Q: What does mTASK give for ordered MgS₀.₂₅Se₀.₇₅ (Amm2, #38) (+3.6% biaxial strain in the (001) plane)?
A: The harmonic average of the effective mass of holes over crystal directions is 0.788 mₑ.

Task: estimate the r2SCAN+D4 result for C₁₆H₁₅ (P-1, #2) (remark: doubtful: the cell isn't fully relaxed).
Answer: harmonic average of the effective mass of holes over crystal directions 2.051 mₑ

Q: What does LDA give for Se2S (P21) (at 8 GPa)?
A: The harmonic average of the effective mass of holes over crystal directions is 0.163 mₑ.

Task: estimate the r²SCAN result for Lu3FeO6 (Cmc21) (remark: doubtful).
Answer: harmonic average of the effective mass of holes over crystal directions 1.764 mₑ

Q: What does HSE06 give for Zr2N2O (I4/mmm) (+3% biaxial strain in the (100) plane) (remark: doubtful)?
A: The harmonic average of the effective mass of holes over crystal directions is 0.634 mₑ.

Task: estimate the PBEsol result for Mg2CdZnS4 (Cm).
Answer: harmonic average of the effective mass of holes over crystal directions 0.477 mₑ

Task: estimate the r²SCAN result for Mg5TeSe4 (Immm) (+2% biaxial strain in the (100) plane).
Answer: harmonic average of the effective mass of holes over crystal directions 0.435 mₑ, strain energy 7.054 meV atom⁻¹ and average in-plane normal stress (+ tensile, − compressive) 2.570 GPa

Q: What does GFN1-xTB (tight binding) give for MoSe₆W₂ (P-6m2, #187) (at 0.5 GPa)?
A: The harmonic average of the effective mass of holes over crystal directions is 0.729 mₑ.

Task: estimate the r2SCAN+D3(BJ) result for SnO (Cmce) (at 4 GPa).
Answer: harmonic average of the effective mass of holes over crystal directions 0.737 mₑ

Q: What does r2SCAN+D3(BJ)-ATM give for Pt₂S₃Se₃Sn (P3m1, #156) (-2.4% biaxial strain in the (0001) plane, other dimensions held)?
A: The harmonic average of the effective mass of holes over crystal directions is 0.826 mₑ, the strain energy is 17.51 meV atom⁻¹ and the average in-plane normal stress (+ tensile, − compressive) is -5.679 GPa.

Q: What does r2SCAN+rVV10 give for ScBiS3 (R3c) (-2% biaxial strain in the (0001) plane)?
A: The harmonic average of the effective mass of holes over crystal directions is 0.967 mₑ.

Task: estimate the optB88-vdW result for tetragonal LaO₄V (+2% uniaxial strain along [100]) (remark: doubtful).
Answer: harmonic average of the effective mass of holes over crystal directions 1.568 mₑ

Task: estimate the SOGGA result for NaHg2GaS4 (I-42m) (+2.25% biaxial strain in the (001) plane, other dimensions held).
Answer: harmonic average of the effective mass of holes over crystal directions 0.281 mₑ, strain energy 8.109 meV atom⁻¹ and average in-plane normal stress (+ tensile, − compressive) 2.439 GPa

Task: estimate the rev-vdW-DF2 result for CF₂O₃S₂ (P3₁21, #152).
Answer: harmonic average of the effective mass of holes over crystal directions 3.734 mₑ

Task: estimate the LDA result for C5H5Cl3Ti (P21/m) (at 1 GPa) (remark: doubtful).
Answer: harmonic average of the effective mass of holes over crystal directions 3.684 mₑ

Task: estimate the r2SCAN+D3(BJ) result for orpiment (As2S3) (P21/c) (+2% biaxial strain in the (010) plane, other dimensions held).
Answer: harmonic average of the effective mass of holes over crystal directions 1.231 mₑ, strain energy 4.622 meV atom⁻¹ and average in-plane normal stress (+ tensile, − compressive) 1.601 GPa

Task: estimate the PBEsol result for ordered Zn₀.₅Cd₀.₅Se₂ (P2₁/c, #14).
Answer: harmonic average of the effective mass of holes over crystal directions 0.359 mₑ

Task: estimate the r2SCAN+D3(BJ) result for AsO₅V (P4/nmm, #129).
Answer: harmonic average of the effective mass of holes over crystal directions 1.705 mₑ and median ħω of optical transitions 6.178 eV

Q: What does r2SCAN+D3(BJ) give for HIrS2 (Pmn21)?
A: The harmonic average of the effective mass of holes over crystal directions is 0.305 mₑ and the median ħω of optical transitions is 3.531 eV.

Task: estimate the r²SCAN result for Ag₂HgS₄Si (Pmn2₁, #31).
Answer: harmonic average of the effective mass of holes over crystal directions 0.867 mₑ and median ħω of optical transitions 5.567 eV

Task: estimate the rev-vdW-DF2 result for gamma-O₂Se (Pmc2₁, #26) (-1% biaxial strain in the (001) plane) (remark: doubtful).
Answer: harmonic average of the effective mass of holes over crystal directions 2.561 mₑ

Q: What does r²SCAN give for AlKSSe (P1, #1)?
A: The harmonic average of the effective mass of holes over crystal directions is 1.554 mₑ and the relative energy E_rel (reference: C2 ordering) is -1.803 meV atom⁻¹.

Q: What does r²SCAN give for Ag₂Bi₂O₄Se₂Zr (I4/mmm, #139) (+0.75% biaxial strain in the (001) plane)?
A: The harmonic average of the effective mass of holes over crystal directions is 0.626 mₑ, the median ħω of optical transitions is 4.441 eV, the strain energy is 1.426 meV atom⁻¹ and the average in-plane normal stress (+ tensile, − compressive) is 1.956 GPa.

Task: estimate the r2SCAN+D3(BJ) result for C₄H₁₂Br₄FeAs (F-43m, #216) (+3% shear strain between [001] and [110]).
Answer: harmonic average of the effective mass of holes over crystal directions 1.166 mₑ, maximum local spin moment 3.859 Bohr magnetons, strain energy 0.202 meV atom⁻¹ and shear stress τ 0.141 GPa

Q: What does PBEsol give for BeZn6S7 (R3m)?
A: The harmonic average of the effective mass of holes over crystal directions is 0.426 mₑ and the median ħω of optical transitions is 6.267 eV.

Q: What does r²SCAN give for O₆Si₂Ti (C2, #5) (+3.6% uniaxial strain along [010])?
A: The harmonic average of the effective mass of holes over crystal directions is 2.789 mₑ.

Q: What does r2SCAN+D3(BJ) give for epsilon-I₄Te (-1.2% biaxial strain in the (001) plane) (remark: doubtful)?
A: The harmonic average of the effective mass of holes over crystal directions is 1.499 mₑ.

Q: What does r2SCAN+D3(BJ) give for ordered W₀.₅Mo₀.₅AsBr (P3m1, #156) (+2% biaxial strain in the (0001) plane, other dimensions held) (remark: doubtful)?
A: The harmonic average of the effective mass of holes over crystal directions is 5.290 mₑ.

Task: estimate the r²SCAN result for AgC₂N₃ (Pnma, #62) (at 8 GPa).
Answer: harmonic average of the effective mass of holes over crystal directions 2.565 mₑ

Task: estimate the WC result for LiAg2BiCl6 (R3) (remark: doubtful).
Answer: harmonic average of the effective mass of holes over crystal directions 1.999 mₑ

Task: estimate the r²SCAN result for BeCdHgSe₃ (P3m1, #156) (-0.5% biaxial strain in the (0001) plane).
Answer: harmonic average of the effective mass of holes over crystal directions 0.218 mₑ, strain energy 0.390 meV atom⁻¹ and average in-plane normal stress (+ tensile, − compressive) -0.420 GPa

Task: estimate the rVV10 result for C₃₂H₃₄N₂O₂Te₂ (P-1, #2).
Answer: harmonic average of the effective mass of holes over crystal directions 2.654 mₑ, Hill shear modulus 4.67 GPa, E_VRH 12.41 GPa and ν_H 0.328